Computed values

- Au3 Li1 Y4 (space group P4/mmm), (001)-plane biaxial strain: +2.4%: GGA-PBEsol (remark: without LO-TO splitting) highest optical phonon frequency at Γ 322 cm^-1
- Br6 Cd1 Ti1 (space group R-3): BEEF-vdW (remark: without LO-TO splitting) highest optical phonon frequency at Γ 209 cm^-1